WN in #221, diffusion of interstitial H, at the highest saddle for diffusion in three dimensions, H next to 3 N and 3 W / r2SCAN / Bader charge on H 0.00 e / V_Bader(H) 2.5 Å^3
one hydrogen atom introduced into the amorphous Ti42Si8N50 structure, in one cell, at the highest saddle of the easiest endless path, with nearby atoms N 1.51, Ti 1.88, Si 1.94 Å away / r2SCAN (remark: a learned potential made the glass) / Bader charge on H -0.05 e / approximate partial molar volume of hydrogen (per atom) 1.1 Å^3 / max. displacement u_max of the host atoms (reached by N) 0.19 Å